{"compound": "Ti5Ta2FeCo2", "space_group": "P4/mbm", "method": "r²SCAN", "magnitude of the spin contribution to the iron magnetic moment in the presence of SOC [μB]": 1.19, "net μ_spin (SOC) [μB per formula unit]": 0.40}
{"compound": "Ba2InUS6", "space_group": "P21/c", "method": "r²SCAN+rVV10", "magnitude of the spin contribution to the uranium magnetic moment in the presence of SOC [μB]": 1.07}
{"compound": "Mn3Sn2Se2", "space_group": "R-3m", "method": "r²SCAN", "magnitude of the spin contribution to the manganese magnetic moment in the presence of SOC [μB]": 3.60, "net μ_spin (SOC) [μB per formula unit]": 3.40}
{"compound": "Na4ScPu3S8", "space_group": "R-3m", "method": "r²SCAN", "magnitude of the spin contribution to the plutonium magnetic moment in the presence of SOC [μB]": 4.54, "net μ_spin (SOC) [μB per formula unit]": 14.55}
{"compound": "Cs2LiGdI6", "space_group": "Fm-3m", "method": "r²SCAN+rVV10", "magnitude of the spin contribution to the gadolinium magnetic moment in the presence of SOC [μB]": 6.97, "net μ_spin (SOC) [μB per formula unit]": 6.98}
{"compound": "Cu3(TeO3)2Br2", "space_group": "C2/m", "method": "r²SCAN+U+rVV10", "magnitude of the spin contribution to the copper magnetic moment in the presence of SOC [μB]": 0.67}
{"compound": "IrN2Cl4", "space_group": "P-1", "method": "r²SCAN+rVV10", "magnitude of the spin contribution to the iridium magnetic moment in the presence of SOC [μB]": 0.35}
{"compound": "Fr2AgCmCl6", "space_group": "Fm-3m", "method": "r²SCAN+rVV10", "absolute local spin moment on curium including SOC [μB]": 6.47, "net μ_spin (SOC) [μB per formula unit]": 6.83}
{"compound": "CsKEu2I6", "space_group": "Amm2", "method": "r²SCAN+rVV10", "magnitude of the spin contribution to the europium magnetic moment in the presence of SOC [μB]": 6.90, "net μ_spin (SOC) [μB per formula unit]": 13.96}
{"compound": "KNaNpO3", "space_group": "P21/m", "method": "r²SCAN", "magnitude of the spin contribution to the neptunium magnetic moment in the presence of SOC [μB]": 2.31, "net μ_spin (SOC) [μB per formula unit]": 2.86}
{"compound": "CuMnTe4O10", "space_group": "P42/nbc", "method": "r²SCAN+U", "magnitude of the spin contribution to the copper magnetic moment in the presence of SOC [μB]": 0.69, "magnitude of the spin contribution to the manganese magnetic moment in the presence of SOC [μB]": 4.32}
{"compound": "TaNb2Se2S4", "space_group": "P3m1", "method": "r²SCAN+rVV10", "magnitude of the spin contribution to the tantalum magnetic moment in the presence of SOC [μB]": 0.35, "magnitude of the spin contribution to the niobium magnetic moment in the presence of SOC [μB]": 0.42, "net μ_spin (SOC) [μB per formula unit]": 2.28}
{"compound": "FeTaO4", "space_group": "Cmmm", "method": "r²SCAN+U", "magnitude of the spin contribution to the iron magnetic moment in the presence of SOC [μB]": 4.03}
{"compound": "SrRhBi2", "space_group": "P4/nmm", "method": "r²SCAN+rVV10", "magnitude of the spin contribution to the rhodium magnetic moment in the presence of SOC [μB]": 0.33, "net μ_spin (SOC) [μB per formula unit]": 0.38}
{"compound": "RhPt6In", "space_group": "C2/m", "method": "r²SCAN", "magnitude of the spin contribution to the rhodium magnetic moment in the presence of SOC [μB]": 0.63, "magnitude of the spin contribution to the platinum magnetic moment in the presence of SOC [μB]": 0.11, "net μ_spin (SOC) [μB per formula unit]": 1.21}
{"compound": "Co2Rh3Pt3", "space_group": "Pmmm", "method": "r²SCAN", "magnitude of the spin contribution to the cobalt magnetic moment in the presence of SOC [μB]": 2.27, "magnitude of the spin contribution to the rhodium magnetic moment in the presence of SOC [μB]": 0.58, "magnitude of the spin contribution to the platinum magnetic moment in the presence of SOC [μB]": 0.20, "net μ_spin (SOC) [μB per formula unit]": 6.56}